Computed values

| compound | symmetry | theory | net magnetic moment [μB per atom] |
|---|---|---|---|
| Lu4Pt3 | P4/mmm | DFT (r2SCAN) | 0.00 |